ωB97M-V/SMD//B3LYP-D4 gives aqueous-phase scission of the germanium–silicon bond in GeH2(SiH3)-SiH3 (a molecular model for SiGe) by the OH⁻ ion (microsolvated by 2 additional H2O, c(etchant) = 1 mol/L, direct path without an adduct) (remark: this method missed its lab check; ωB97M-V's barriers for Ge and SiGe are far above those from measured etch rates) a Gibbs energy barrier at 25 °C (largest rise from the reactants or any minimum reached first) of 104.1 kJ/mol, a log10 of the Eyring rate per bond in s⁻¹ (25 °C, 1 mol/L of etchant) of -5.5 and a log10 of the second-order Eyring rate constant per bond in L mol⁻¹ s⁻¹ (25 °C, dilute limit) of -5.5.
ωB97M-V/SMD//B3LYP-D4 predicts that the aqueous oxidation of the Si-Si bond of Si(SiH3)F2-SiH3 (a cluster model of silicon) by HO2⁻ (2 further explicit waters, etchant at 1 mol/L, multistep oxidation) (remark: this method missed its lab check) has a Gibbs energy barrier at 25 °C (largest rise from the reactants or any minimum reached first) of 27.7 kJ/mol and a log10 of the Eyring rate per bond in s⁻¹ (25 °C, 1 mol/L of etchant) of 7.9.
r²SCAN-D4/SMD//B3LYP-D4 predicts that aqueous In-N scission with HBr as the etching species (In(OH)2(H2O)-NH2 cluster for InN) (reactants plus 3 explicit H2O, preformed etchant complex conc. 1 M, incoming group attaches to the metal first) (remark: this method missed its lab check; the metal has fewer neighbors than in many solids, so may react far more easily than its film; the metal may hold too few waters; ωB97M-V's barriers on metals are below measured ones) has a Gibbs energy barrier at 25 °C (largest rise from the reactants or any minimum reached first) of 48.5 kJ/mol and a log10 of the Eyring rate per bond in s⁻¹ (25 °C, 1 mol/L of preassociated etchant) of 4.3.
LC-ωPBE-D3(BJ)/SMD//B3LYP-D4 gives Cd–Se bond oxidation in Cd(OH)(H2O)2-SeH (CdSe cluster model) by aqueous Br2 (3 more waters included explicitly, 1 mol dm⁻³ etchant, oxidation proceeds stepwise) (remark: this method missed its lab check; rough, as its top isn't a saddle; the metal has fewer neighbors than in many solids, so may react far more easily than its film; the metal may hold too few waters; ωB97M-V's barriers on metals are below measured ones) a Gibbs energy barrier at 25 °C (largest rise from the reactants or any minimum reached first) of 8.2 kJ/mol and a log10 of the Eyring rate per bond in s⁻¹ (25 °C, 1 mol/L of etchant) of 11.4.